Q: What does rev-vdW-DF2 give for Nb_Mo defect at a depth of 2.3 Å in Mo/Si-terminated tetragonal MoSi₂(110)?
A: The height h of Nb above the top atoms of the bare surface is -2.26 Å, the Δr(Nb) relative to the lattice site is 0.05 Å, the shortest d(Nb–Si) is 2.63 Å, the shortest d(Nb–Mo) is 3.17 Å, the net charge on niobium (Bader partitioning) is 0.71 e and the maximum displacement of the host atoms is 0.08 Å.